- 2H-SiC (P63mc): PBEsol total energy with respect to the R3m structure 2.43 meV/atom
- trigonal ordered AlSe₀.₇₅S₀.₂₅ (No. 156): PET-MAD-S 1.6+D3(BJ) (machine-learned potential) (remark: without LO-TO splitting) highest optical phonon frequency at Γ 453 cm^-1
- tetragonal KInSn₂O₆ (No. 123), 5 GPa: PET-MAD-S 1.6 (machine-learned potential) atomic volume 13 Å^3/atom
- monoclinic Pb₃Hf₂SnO₉ (No. 8): r2SCAN (remark: doubtful) directionally averaged hole effective mass (harmonic mean) 0.912 m_e
- In3As2Sb (Pm): PBE B_0 44 GPa
- Cu2Sb (P4/nmm), -1.5% uniaxial strain along [110]: r2SCAN ⟨ε_⊥⟩ 0.526 %
- trigonal Sc₂Ge₂Te₅ (No. 164), biaxial ε_∥ = +2.4%, (0001) plane: rev-vdW-DF2 atomic volume 29 Å^3/atom
- ZrSnSSe3 (P3m1), +2% biaxial strain in the (0001) plane: PBE+D3(BJ) energy difference ΔE with respect to the unstrained lattice 7.792 meV/atom, mean biaxial stress (tension positive) 2.499 GPa
- monoclinic Hf₂CN (No. 12), R-3m ordering: PW91 (remark: doubtful: it includes the strain energy of another functional's geometry) ΔE relative to the C2/m configuration -7.513 meV/atom
- rhombohedral GaInNSb (No. 160): LDA formation energy per atom -0.2 eV per atom
- orthorhombic WVO₄ (No. 65), uniaxial strain ε = +0.5% along [010]: PBE total magnetic moment per atom 0.4 μB/atom
- monoclinic ordered Ge₀.₃₇₅Sn₀.₃₇₅Si₀.₂₅ (No. 8), 1.5 GPa: PET-OMat-S (machine-learned potential) atomic volume 28 Å^3/atom